First-principles data

formula, space group, theory, bulk modulus [GPa]
GeSiSe3, P21/c, r2SCAN+D4, 22